Compound  Theory  Si-Br distance (reacting bond in the first reactant) [Å]  Si-Br Mayer bond order (reacting bond in the first reactant)  Hirshfeld charge on the Si in the first reactant [e]  Al-H distance (reacting bond in the second reactant) [Å]  Al-H Mayer bond order (reacting bond in the second reactant)  Hirshfeld charge on the Al in the second reactant [e]
gas-phase ligand exchange between SiH3Br and AlH3 to form SiH4 and AlH2Br  ωB97X-D3(BJ)  2.21  1.13  0.31  1.59  0.95  0.49